Calculated properties

formula, symmetry, case, theory, remark, magnetic moment per atom [Bohr magnetons per atom]
LiMgNdHg, F-43m, -, PBE, not the ground state, 0.98
VGe3, Pm-3n, -1.5% uniaxial strain along [111], PBE, -, 0.39